r2SCAN predicts that ordered Cd0.5Hg0.5Se (space group I-42d) has an E_form of -0.52 eV per atom.

r2SCAN gives intermetallic Rh7Cd (space group Fm-3m) an E_form of 0.04 eV per atom.